First-principles data

With DD-r2SCAN, we obtain for an As$_\text{Si}$-H$_\text{i}$ pair in 4H-SiC (P6$_{3}$mc) (h configuration on the Si sublattice, M(q = +2) = 0 μ_B, M(q = +1) = 1 μ_B, with the q = +1 state metastable) (remark: one charge is never the lowest (negative U); the pair isn't bound at some charges; one vibration describes it poorly; such values missed their lab check) a S$_{HR}$ in charge state +2, from the geometry of charge state +1 of 19, an energy of the effective phonon mode at charge +2, 1D configuration coordinate for the +2/+1 transition of 142 meV and an energy of the effective phonon mode at charge +1, 1D configuration coordinate for the +2/+1 transition of 75 meV.
With HISS, we obtain for Be$_\text{Zr}$ in monoclinic ZrO$_{2}$ (spin state with total moment 0 μB for defect charge 0 and 1 μB for defect charge -1, metastable form of the defect at charge -1) (remark: it has rearranged away from the named sites; the same atoms are lower as another defect; a lower electronic state was found; one charge is never the lowest (negative U); one vibration describes it poorly; such values missed their lab check) a S$_{HR}$ in charge state 0, from the geometry of charge state -1 of 35, an energy of the effective phonon mode at charge 0, 1D configuration coordinate for the 0/-1 transition of 111 meV and an energy of the effective phonon mode at charge -1, 1D configuration coordinate for the 0/-1 transition of 44 meV.
Calculations on a Mg$_\text{Si}$-V$_\text{O}$ pair in alpha-quartz SiO$_{2}$ (spin state with total moment 0 μB for defect charge 0 and 1 μB for defect charge -1, metastable form of the defect at charge 0) with HSE06 (remark: it has rearranged away from the named sites; one vibration describes it poorly; such values missed their lab check) yield a S$_{HR}$ in charge state 0, from the geometry of charge state -1 of 83, an energy of the effective phonon mode at charge 0, 1D configuration coordinate for the 0/-1 transition of 25 meV, a S$_{HR}$ in charge state -1, from the geometry of charge state 0 of 78, an energy of the effective phonon mode at charge -1, 1D configuration coordinate for the 0/-1 transition of 34 meV and a 0 K emission peak width (FWHM) for capture of a VBM hole by the -1 charge state of 0.64 eV.
With HISS, we obtain for O on N's site next to S on N's site in wurtzite GaN (P63mc) (net spin 1 μB at charge +1 and 0 μB at charge 0) (remark: one charge is never the lowest (negative U); the pair isn't bound at some charges; one vibration describes it poorly; such values missed their lab check) a S$_{HR}$ in charge state +1, from the geometry of charge state 0 of 48, an energy of the effective phonon mode at charge +1, 1D configuration coordinate for the +1/0 transition of 27 meV, a S$_{HR}$ in charge state 0, from the geometry of charge state +1 of 34, an energy of the effective phonon mode at charge 0, 1D configuration coordinate for the +1/0 transition of 29 meV and a 0 K emission peak width (FWHM) for capture of a VBM hole by the 0 charge state of 0.46 eV.
Calculations on P on N's site in wurtzite AlN (P63mc) (net spin 0 μB at charge +4 and 1 μB at charge +3) with HSE06 (remark: it has rearranged away from the named sites; the same atoms are lower as another defect; a lower electronic state was found; an unsure charge correction; one vibration describes it poorly; such values missed their lab check) yield a S$_{HR}$ in charge state +4, from the geometry of charge state +3 of 25, an energy of the effective phonon mode at charge +4, 1D configuration coordinate for the +4/+3 transition of 49 meV, a S$_{HR}$ in charge state +3, from the geometry of charge state +4 of 67, an energy of the effective phonon mode at charge +3, 1D configuration coordinate for the +4/+3 transition of 37 meV and an emission linewidth at 0 K for electron capture by the +4 charge state of 0.54 eV.
With HISS, we obtain for Hf on Al's site next to interstitial H in α-Al2O3 (R-3c) (net spin 1 μB at charge -1 and 0 μB at charge -2, in a metastable form at charge -1) (remark: one vibration describes it poorly; such values missed their lab check) a S$_{HR}$ in charge state -1, from the geometry of charge state -2 of 42, an energy of the effective phonon mode at charge -1, 1D configuration coordinate for the -1/-2 transition of 37 meV, a S$_{HR}$ in charge state -2, from the geometry of charge state -1 of 43, an energy of the effective phonon mode at charge -2, 1D configuration coordinate for the -1/-2 transition of 51 meV and a 0 K emission peak width (FWHM) for capture of a VBM hole by the -2 charge state of 0.63 eV.
Calculations on Ge$_\text{Hf}$ in HfZrO$_{4}$ (Pc) (net spin moment: 0 μB for charge 0, 1 μB for charge -1) with r2SCAN (remark: one charge is never the lowest (negative U); one vibration describes it poorly; from an extrapolated curve; such values missed their lab check) yield a S$_{HR}$ in charge state -1, from the geometry of charge state 0 of 54.
Calculations on Te$_\text{i}$ in sphalerite-type CdTe (net spin moment: 0 μB for charge +2, 1 μB for charge +1) with r2SCAN (remark: the same atoms are lower as another defect; one vibration describes it poorly; one charge would lose its carrier to a band; from an extrapolated curve; such values missed their lab check) yield a S$_{HR}$ in charge state +2, from the geometry of charge state +1 of 94.
Calculations on an As$_\text{Si}$-Te$_\text{Si}$ pair in diamond cubic Si (net spin moment: 1 μB for charge +2, 0 μB for charge +1) with r2SCAN (remark: it has rearranged away from the named sites; the pair isn't bound at some charges; one vibration describes it poorly; one charge would lose its carrier to a band; from an extrapolated curve; such values missed their lab check) yield a S$_{HR}$ in charge state +2, from the geometry of charge state +1 of 32.
Calculations on Zn on Ga's site next to a vacancy of Ga in zinc-blende GaAs (F-43m) (net spin 2 μB at charge 0 and 1 μB at charge -1) with HISS (remark: the same atoms are lower as another defect; it has rearranged away from the named sites; one vibration describes it poorly; such values missed their lab check) yield a S$_{HR}$ in charge state 0, from the geometry of charge state -1 of 40, an energy of the effective phonon mode at charge 0, 1D configuration coordinate for the 0/-1 transition of 15 meV, a S$_{HR}$ in charge state -1, from the geometry of charge state 0 of 43, an energy of the effective phonon mode at charge -1, 1D configuration coordinate for the 0/-1 transition of 16 meV, an emission linewidth at 0 K for electron capture by the 0 charge state of 0.07 eV and a 0 K emission peak width (FWHM) for capture of a VBM hole by the -1 charge state of 0.08 eV.
With DD-r2SCAN, we obtain for a S$_\text{O}$-V$_\text{Ga}$ pair in β-Ga$_{2}$O$_{3}$ (C2/m) (CN(Ga site) = 4 O at 1.84 Å on average, CN(O site) = 3 Ga at 1.87 Å on average, total moment 0 μ_B in the +3 charge state and 1 μ_B in the +2 charge state) (remark: it has rearranged away from the named sites; the same atoms are lower as another defect; one charge is never the lowest (negative U); one vibration describes it poorly; such values missed their lab check) a S$_{HR}$ in charge state +3, from the geometry of charge state +2 of 89, an energy of the effective phonon mode at charge +3, 1D configuration coordinate for the +3/+2 transition of 17 meV and an energy of the effective phonon mode at charge +2, 1D configuration coordinate for the +3/+2 transition of 22 meV.
With HISS, we obtain for a Lu$_\text{Hf}$-Lu$_\text{Hf}$ pair in monoclinic HfO$_{2}$ (P2$_{1}$/c) (spin state with total moment 0 μB for defect charge 0 and 1 μB for defect charge -1, metastable form of the defect at charge -1) (remark: one charge is never the lowest (negative U); one vibration describes it poorly; from an extrapolated curve; such values missed their lab check) a S$_{HR}$ in charge state 0, from the geometry of charge state -1 of 59.
Calculations on Ru on Zn's site in wurtzite ZnO (P63mc) (net spin 4 μB at charge +2 and 5 μB at charge +1, in a metastable form at charge +2) with HSE06 (remark: a lower electronic state was found; one vibration describes it poorly; such values missed their lab check) yield a S$_{HR}$ in charge state +2, from the geometry of charge state +1 of 37, an energy of the effective phonon mode at charge +2, 1D configuration coordinate for the +2/+1 transition of 40 meV and an energy of the effective phonon mode at charge +1, 1D configuration coordinate for the +2/+1 transition of 38 meV.
Calculations on F on O's site in Si2N2O (Cmc21) (net spin 0 μB at charge +1 and 1 μB at charge 0) with r2SCAN (remark: one charge is never the lowest (negative U); one vibration describes it poorly; such values missed their lab check) yield a S$_{HR}$ in charge state +1, from the geometry of charge state 0 of 47, an energy of the effective phonon mode at charge +1, 1D configuration coordinate for the +1/0 transition of 51 meV, an energy of the effective phonon mode at charge 0, 1D configuration coordinate for the +1/0 transition of 39 meV and a 0 K emission peak width (FWHM) for capture of a VBM hole by the 0 charge state of 0.60 eV.
Calculations on V$_\text{Ge}$ in alpha-quartz GeO$_{2}$ (P3$_{1}$21) (spin state with total moment 0 μB for defect charge 0 and 1 μB for defect charge -1, metastable form of the defect at charge 0) with r2SCAN (remark: a lower electronic state was found; it has rearranged away from the named sites; one charge is never the lowest (negative U); one vibration describes it poorly; such values missed their lab check) yield a S$_{HR}$ in charge state 0, from the geometry of charge state -1 of 79, an energy of the effective phonon mode at charge 0, 1D configuration coordinate for the 0/-1 transition of 33 meV and an energy of the effective phonon mode at charge -1, 1D configuration coordinate for the 0/-1 transition of 53 meV.
With HSE06, we obtain for V$_\text{Y}$ in cubic Y$_{2}$O$_{3}$ (Ia$\bar{3}$) (Y site surrounded by 6 O atoms averaging 2.28 Å away, m$_{tot}$(q = -1) = 0 μB, m$_{tot}$(q = -2) = 1 μB, q = -2 not in its ground-state configuration) (remark: one charge is never the lowest (negative U); a lower electronic state was found; one vibration describes it poorly; from an extrapolated curve; such values missed their lab check) a S$_{HR}$ in charge state -2, from the geometry of charge state -1 of 110.